Calculated properties

| compound | case | theory | avg. d(La–O_carboxyl) [Å] | mean La–O(water) bond distance [Å] | total number of HBs donated to the outer solvating waters | no. of H-bonds accepted from outer H₂O |
|---|---|---|---|---|---|---|
| aqueous [La(C3H2O4)(H2O)8]⁺ | capped square antiprismatic, singlet, ligand bound by 1 carboxyl O; ligand, in any protonation state: malonate | B3LYP-D4/C-PCM with 12 explicit outer waters | 2.580 | 2.689 | 12 | 9 |